First-principles data

r2SCAN+rVV10 gives a ferroelectric Pca2_1 Hf0.5Zr0.5O2(001) film sandwiched between W(110) electrodes under short-circuit conditions (8 cation monolayers, ordered alloy, bcc W epitaxially strained to the film, abrupt interfaces, single domain, cubic fluorite reference for P, modified top interface (outermost cations all Al, 1/2 O vacancies per outermost cation), P directed from the film into the top electrode) (remark: not checked against measurements) an internal electric field along the film normal (positive along the polarization) of 0.6 MV/cm. PBEsol in Quantum ESPRESSO on r2SCAN+rVV10 geometries predicts that a shorted MFM capacitor with a Pca21 HfO2(001) ferroelectric layer and SrVO3(001) electrodes (VO2 termination) (8 cation layers thick, cubic perovskite SrVO3 electrodes strained to the film, abrupt single-domain model, P relative to cubic fluorite) (remark: not checked against measurements; the electrode is strained by up to 7.2%; an electrode reconstructed; sensitive to spin) has an internal electric field along the film normal (positive along the polarization) of 4.8 MV/cm. LDA on r2SCAN+rVV10 geometries predicts that a ferroelectric Pca2_1 Hf0.5Zr0.5O2(001) film sandwiched between Mo(110) electrodes under short-circuit conditions (thickness 8 cation layers, ordered alloy, bcc-Mo strained to the film's in-plane lattice, single domain, abrupt interfaces, cubic fluorite as the polarization reference, top interface enriched by 1/2 F per outermost cation, polarization pointing up) (remark: not checked against measurements) has an internal electric field along the film normal (positive along the polarization) of 1.4 MV/cm. r2SCAN+rVV10 predicts that a short-circuited Ir(111)/Hf0.5Zr0.5O2(111)/Ir(111) capacitor with the film in the ferroelectric Pca2_1 phase (6 cation planes thick, ordered alloy, fcc Ir strained to fit the film, abrupt single-domain model, polarization counted from cubic fluorite, with 1/2 O removed for each outermost cation at its top interface, polarized away from the top interface) (remark: not checked against measurements) has an internal electric field along the film normal (positive along the polarization) of 1.9 MV/cm. TASK on r2SCAN+rVV10 geometries gives a ferroelectric Pca2_1 HfO2(111) film sandwiched between Ru(0001) electrodes under short-circuit conditions (6 cation planes thick, hcp Ru strained to fit the film, abrupt single-domain model, polarization counted from cubic fluorite, with 1/2 O removed and 1/2 F added for each outermost cation at its top interface, polarized toward the top interface) (remark: not checked against measurements) an internal electric field along the film normal (positive along the polarization) of 1.0 MV/cm. TASK on r2SCAN+rVV10 geometries gives (0001)-oriented wurtzite Al0.67Sc0.33N between shorted (110)-oriented molybdenum electrodes (8 cation planes thick, ordered alloy with zigzag chains of the rarer cation, bcc Mo strained to fit the film, abrupt single-domain model, with Sc in place of all the outermost cations at its top interface, polarized toward the top interface) (remark: not checked against measurements) an internal electric field along the film normal (positive along the polarization) of 7.7 MV/cm. PBEsol on r2SCAN+rVV10 geometries predicts that a short-circuited TiN(111)/Hf0.5Zr0.5O2(001)/TiN(111) capacitor with a polar Pca2_1 film and Ti-terminated electrodes (8 cation planes thick, ordered alloy, rock-salt TiN strained to fit the film, abrupt single-domain model, polarization counted from cubic fluorite, with Zr in place of all the outermost cations at its top interface, polarized away from the top interface) (remark: not checked against measurements; the film became distorted at an interface) has an internal electric field along the film normal (positive along the polarization) of -3.1 MV/cm. r2SCAN+rVV10 predicts that a short-circuited Pt(111)/Hf0.5Zr0.5O2(111)/Pt(111) capacitor with the film in the ferroelectric Pca2_1 phase (6 cation planes thick, ordered alloy, fcc Pt strained to fit the film, abrupt single-domain model, polarization counted from cubic fluorite, with 1/2 O removed and 1/2 N added for each outermost cation at its top interface, polarized away from the top interface) (remark: not checked against measurements) has an internal electric field along the film normal (positive along the polarization) of 1.7 MV/cm.